r²SCAN gives Ba2 O6 Ru1 Sr1 (I4/m) (-1.5% (001) biaxial strain) (remark: not the ground state) a mean atomic volume of 15.2 Å3/atom.